Simulation summary

compound, space group, theory, work function [eV]
ScPd7Si2(118) slab, I4/mmm, r2SCAN, 4.7